crystal; symmetry; system; functional; electronic density of states near the Fermi level (within about 0.2 eV) [states/eV per atom]
(100) YAu surface; Cmcm; 7.4 Å film; r2SCAN+SOC; 0.850